Simulation summary

GGA-PBEsol predicts that cubic Mg$_2$NiCu (Fm$\bar{3}$m, No. 225) has a formation energy of -0.07 eV per atom. GGA-PBEsol predicts that Mg4Pt2PdCu (R-3m) has an elastic constant C33 of 211.0 GPa, an elastic constant C44 of 25.86 GPa, a Poisson's ratio (Hill average) of 0.392, a longitudinal speed of sound in a polycrystal of 4.028 km/s, a transverse speed of sound in a polycrystal of 1.695 km/s and an elastic Debye temperature of 229.8 K. DFT-LDA gives hexagonal TiMoCo$_6$ (P$\bar{6}$m2, No. 187) (-3% (0001) biaxial strain) a density of states within about 0.2 eV of the Fermi level of 0.928 states/eV per atom. MS0 predicts that tetragonal CaAu$_2$Sn$_7$ (I4/mmm, No. 139) (uniaxial strain ε = +2.25% along [001]) has a density of states within about 0.2 eV of the Fermi level of 0.398 states/eV per atom. r²SCAN predicts that orthorhombic Pt$_6$FeCo$_5$ (Immm, No. 71) (remark: doubtful: it includes the strain energy of another functional's geometry) has a formation energy of -0.07 eV per atom. HISS gives monoclinic ordered Zn$_4$Al$_{0.5}$Ga$_{0.5}$ (C2/m, No. 12) (-0.5% (001) biaxial strain) a calculated band gap of 0.00 eV. r2SCAN+D3(BJ) predicts that S (Cmcm) (at 1.5 GPa) has a calculated smallest direct gap of 1.215 eV. AM05 predicts that tetragonal ordered PbZr$_{0.75}$Ti$_{0.25}$O$_3$ (P4/mmm, No. 123) (P = 2 GPa) has an electron effective mass of 0.78 electron masses.